Simulation summary

According to PET-OMAD-S (machine-learned potential), In7N3As3Sb [Imm2, #44] has a lowest zone-centre optic mode frequency (negative when imaginary) of 28.62 cm⁻¹.
According to DFT (LDA), ZnPtAuHf [F-43m, #216] has a V/N of 16 Å3/atom.
At the DFT (PBEsol) level, Al4Pt2Co [R-3m, #166] (biaxially strained by -1.2% in the (0001) plane) shows a V/N of 14 Å3/atom.
According to DFT (r2SCAN), In3GaAsSb3 [Pm] (remark: without LO-TO splitting) has an ω_max(Γ) of 207 cm⁻¹.
According to PBEsol+D3(BJ), ordered K2S0.5Se0.5 [P4/mmm, #123] has a V/N of 33 Å3/atom.
At the DFT (PBEsol) level, Hf2PbSrO6 [Imm2, #44] shows a lowest zone-centre optic mode frequency (negative when imaginary) of 38.74 cm⁻¹, a ⟨ε∞⟩ of 5.419 and a directionally averaged long-wavelength refractive index of 2.328.
According to r2SCAN+D3(BJ), InScS3 [Cmc2_1, #36] has an a of 3.867 Å, a b of 19.00 Å, a length of lattice vector c of 6.325 Å, a theoretical density of 3.658 g/cm³ and an avg. NN distance rNN of 2.470 Å.
According to DFT (LDA), WZrO4 [Pc, #7] has a calculated energy gap of 0.0 eV.
According to DFT (PBEsol), NiPtMo2 [P4/mmm, #123] (remark: doubtful) has a D(E) averaged from about 0.2 eV below to about 0.2 eV above EF of 0.907 states/eV per atom and an average vF of 3.121 10⁵ m/s.
At the DFT (r2SCAN) level, Mg3Te2S [Cc, #9] (at 1.5 GPa) (remark: without LO-TO splitting) shows an ω_max(Γ) of 335 cm⁻¹.
At the MACE-MPA-0 (machine-learned potential) level, Rh2NiInB [P4/mmm] shows a bulk modulus B0 of 174 GPa.
At the hybrid DFT (HSE06) level, ordered Si0.75Sn0.25 [Pm-3m, #221] shows a V/N of 18 Å3/atom.
At the DFT (r2SCAN) level, TiHfNS [P-3m1, #164] shows a V/N of 13 Å3/atom.
At the DFT (PBEsol) level, Ni2NbSi3 [Cm, #8] (remark: doubtful: it relaxed to a cell whose proportions differ from the given one's by over 8%) shows a V/N of 14 Å3/atom.
At the DFT (PBEsol) level, LiInF4 [Cmmm] shows a me* of 0.58 m_e.
At the SevenNet-l3i5 (machine-learned potential) level, TaBi2NaO6 [R3, #146] (biaxially strained by +3% in the (10-10) plane) shows an E_strained − E_unstrained of 6.181 meV per atom and an average in-plane normal stress (+ tensile, − compressive) of 2.131 GPa.
According to OFR2, CaWO4 [I41/a] (+1.5% uniaxial strain along [001]) has a calculated energy gap of 4.0 eV.
According to hybrid DFT (HSE06), α-SnS [Pnma] (at 4 GPa) has a calculated energy gap of 0.8 eV. When SnS (orthorhombic, Pnma) at ambient pressure is measured, the band gap is 1.1 eV (approximate).
At the DFT (PBEsol) level, Zr6CSb [R-3, #148] shows a formation enthalpy of -0.4 eV atom⁻¹.
At the PET-OMAD-S (machine-learned potential) level, PtSrP2 [P2/m, #10] shows a bulk modulus B0 of 76 GPa.
At the DD-r2SCANH level, SnMg2S3O [Cm, #8] (shear strain of +3.6% between the [001] and [010] directions) shows a calculated lowest direct bandgap of 1.976 eV.
At the DFT (LDA) level, CdLuCsBr6 [P312, #149] shows a calculated lowest direct bandgap of 3.338 eV.
According to DFT (r2SCAN), Ti2N2O [I4/mmm, #139] (using the Zr2N2O cell parameters) (remark: doubtful) has a lowest zone-centre optic mode frequency (negative when imaginary) of -199.9 cm⁻¹.
According to MACE-MPA-0 (machine-learned potential), Ti2CuAl3 [R-3m] has a stiffness matrix element C44 of 73.79 GPa, a polycrystalline Poisson's ratio ν (Hill average) of 0.245, a polycrystalline P-wave velocity of 7.196 km/s, a polycrystalline transverse sound velocity of 4.180 km/s and a Debye temperature derived from elastic moduli of 555.8 K.